First-principles data

1. europium-doped ZrO₂ in the polar Pca2_1 phase, Eu on 6.25% of cation sites with compensating V_O on 1.56% of O sites, relaxed lattice parameters and positions (zero stress), one Zr₃₀Eu₂O₆₃ SQS, no configurational averaging: DFT (r2SCAN) mean static dielectric constant at fixed strain 27.6, ε11^S (static, a = long axis) 21.8, ε22^S (static) 28.3, static dielectric constant along the polar c axis at fixed strain 32.8
2. cell of 16 SrO formula units in the NaCl structure with 4 Ba substituting for Sr, single quasirandom supercell, lattice fixed at its zero-stress parameters, P1 symmetry, a ≤ b ≤ c in pseudocubic notation, single-domain state at 0 K: DFT (PBEsol) (remark: the same calculation in r2SCAN+rVV10 missed its lab check) Tr(ε_static)/3 30.9, static relative permittivity along the a axis 32.9, static relative permittivity along the b axis 30.1, static dielectric tensor component εcc 29.7
3. rock-salt SrO with 1 Mg for Sr in 16 formula units, stress-free, space group R3m, pseudocubic axes a ≤ b ≤ c, single domain at 0 K and fixed strain: r2SCAN+rVV10 with PBEsol's Born charges and ε∞ (remark: this method missed its lab check) Tr(ε_static)/3 16.4, static relative permittivity along the a axis 16.4, static relative permittivity along the b axis 16.4, static dielectric tensor component εcc 16.4
4. rocksalt MgO/ZnO (110) superlattice, superlattice of 1 and 1 alternating cation planes, stress-free, P4/mmm, pseudocubic a ≤ b, clamped single domain at 0 K: r2SCAN+rVV10 with PBEsol's Born charges and ε∞ (remark: not checked against measurements; r2SCAN+rVV10 misses the rise in permittivity seen in real (Be,Mg)O films) Tr(ε_static)/3 14.7, zero-frequency relative permittivity along the layer normal 14.8, static relative permittivity along the a axis 14.8, static relative permittivity along the b axis 14.8, static dielectric tensor component εcc 14.4
5. Ga/Sb co-substituted rutile TiO₂ (1 Ga and 1 Sb per 16 f.u., each replacing one Ti), most stable configuration found, relaxed to zero stress, Fmm2, undistorted rutile axes a ≤ b, single-domain at 0 K, fixed strain: r2SCAN+rVV10 with PBEsol's Born charges and ε∞ (remark: this method missed its lab check; functionals disagree over twofold along one direction; the cell is polar, so this may be a frozen ferroelectric's response; undoped rutile TiO2 comes out much too soft) Tr(ε_static)/3 291, static relative permittivity along the a axis 270, static relative permittivity along the b axis 270, static dielectric tensor component εcc 334
6. tetragonal (P42/nmc) Hf₀.₅Zr₀.₅O₂:Sc,Cl with Sc at a cation-site fraction of 6.25% and Cl at an anion-site fraction of 3.12%, relaxed lattice parameters and positions (zero stress), one Hf₁₅Zr₁₅Sc₂O₆₂Cl₂ SQS, no configurational averaging: hybrid DFT (HSE06) (remark: the same calculation in r2SCAN+rVV10 missed its lab check; the tetragonal cell is distorted, and is tetragonal only on average) mean static dielectric constant at fixed strain 30.6, lowest principal low-frequency permittivity at constant strain, electronic plus ionic 19.6, ε2^S (static, ε1^S ≤ ε2^S ≤ ε3^S, principal values) 34.6, maximum principal value of the clamped static dielectric tensor (constant strain) 37.7
7. (Al, P) co-doped monoclinic HfO₂ (P21/c) with 9.38% Al and 9.38% P on the cation sites, relaxed lattice parameters and positions (zero stress), one Hf₂₆Al₃P₃O₆₄ SQS, no configurational averaging: r2SCAN+rVV10 mean static dielectric constant at fixed strain 16.8, lowest principal low-frequency permittivity at constant strain, electronic plus ionic 14.2, ε2^S (static, ε1^S ≤ ε2^S ≤ ε3^S, principal values) 16.0, maximum principal value of the clamped static dielectric tensor (constant strain) 20.3
8. polar orthorhombic (Pca21) HfO2 with S on 1.56% of the anion sites, stress-free, Hf32O63S cell: hybrid DFT (HSE06) mean static dielectric constant at fixed strain 21.3, ε11^S (static, a = long axis) 18.9, ε22^S (static) 23.1, static dielectric constant along the polar c axis at fixed strain 22.0
9. perovskite-phase SrTiO₃ with Ba occupying 4 of the Sr sites in 8 formula units, one quasi-random cell, (110) film at -2% biaxial strain, space group Ama2, pseudocubic axes a ≤ b, single domain at 0 K and fixed strain: DFT (PBEsol) (remark: the same calculation in r2SCAN+rVV10 missed its lab check; for one orientation of the dopants; the cell is polar, so this may be a frozen ferroelectric's response; omits the quantum motion that keeps real SrTiO3 non-polar) Tr(ε_static)/3 95.9, zero-frequency dielectric constant for E ⊥ film plane 70.2, static relative permittivity along the a axis 75.9, static relative permittivity along the b axis 75.9, static dielectric tensor component εcc 136
10. Si-substituted Pca2₁ Hf₀.₂₅Zr₀.₇₅O₂, 6.25% of cation sites, relaxed lattice parameters and positions (zero stress), one Zr₂₃Hf₇Si₂O₆₄ SQS, no configurational averaging: DFT (LDA) (remark: a more distorted form of the stress-free polar phase is lower) mean static dielectric constant at fixed strain 27.4, ε11^S (static, a = long axis) 20.2, ε22^S (static) 30.1, static dielectric constant along the polar c axis at fixed strain 32.0
11. superlattice of alternating (110) layers of perovskite BaTiO₃ and BaSnO₃, 3 and 1 cation planes in turn, stress-free, space group Pmm2, pseudocubic axes a ≤ b, single domain at 0 K and fixed strain: DFT (PBEsol) (remark: the same calculation in r2SCAN+rVV10 missed its lab check; the cell is polar, so this may be a frozen ferroelectric's response) Tr(ε_static)/3 90.9, zero-frequency relative permittivity along the layer normal 72.7, static relative permittivity along the a axis 124, static relative permittivity along the b axis 124, static dielectric tensor component εcc 23.8
12. Sr-doped monoclinic Hf₀.₅Zr₀.₅O₂ (P21/c) with 3.12% of cation sites doped, charge-compensating O vacancies on 1.56% of O sites and uncompensated O vacancies on a further 1.56%, relaxed lattice parameters and positions (zero stress), one Zr₁₆Hf₁₅SrO₆₂ SQS, no configurational averaging: DFT (LDA) (remark: not checked against measurements) mean static dielectric constant at fixed strain 18.7, mean optical dielectric constant 5.40, lowest principal low-frequency permittivity at constant strain, electronic plus ionic 15.2, ε2^S (static, ε1^S ≤ ε2^S ≤ ε3^S, principal values) 19.6, maximum principal value of the clamped static dielectric tensor (constant strain) 21.4
13. Pr-doped monoclinic HfO₂ (P21/c) with Pr on 18.8% of cation sites and charge-compensating vacancies on 4.69% of O sites, relaxed lattice parameters and positions (zero stress), one Hf₂₆Pr₆O₆₁ SQS, no configurational averaging: r2SCAN+rVV10 mean static dielectric constant at fixed strain 18.6, lowest principal low-frequency permittivity at constant strain, electronic plus ionic 16.4, ε2^S (static, ε1^S ≤ ε2^S ≤ ε3^S, principal values) 18.7, maximum principal value of the clamped static dielectric tensor (constant strain) 20.7
14. perovskite BaZrO₃ with 1 Bi and 1 K co-substituted on the Ba site in 8 formula units, most favorable arrangement found, cell and ions relaxed, space group Pm, pseudo-cubic axes with a ≤ b ≤ c, monodomain fixed-strain response at 0 K: DFT (PBEsol) (remark: the same calculation in r2SCAN+rVV10 missed its lab check; the cell is polar, so this may be a frozen ferroelectric's response) Tr(ε_static)/3 44.6, static relative permittivity along the a axis 45.8, static relative permittivity along the b axis 45.1, static dielectric tensor component εcc 42.8
15. a (001) superlattice of anatase TiO2 and HfO2, 2 and 1 cation planes in turn, stress-free, space group C2/c, the ideal anatase cell's axes a ≤ b, single domain at 0 K and fixed strain: DFT (LDA) (remark: the same calculation in r2SCAN+rVV10 missed its lab check) Tr(ε_static)/3 40.7, zero-frequency relative permittivity along the layer normal 20.0, static relative permittivity along the a axis 51.0, static relative permittivity along the b axis 51.0, static dielectric tensor component εcc 20.1
16. perovskite SrZrO3 with 1 Mg for Zr and 2 La for Sr in 8 formula units, lowest arrangement found, stress-free, space group P1, pseudocubic axes a ≤ b ≤ c, single domain at 0 K and fixed strain: DFT (PBEsol) (remark: the same calculation in r2SCAN+rVV10 missed its lab check; the cell is polar, so this may be a frozen ferroelectric's response) Tr(ε_static)/3 33.6, static relative permittivity along the a axis 34.9, static relative permittivity along the b axis 32.8, static dielectric tensor component εcc 33.1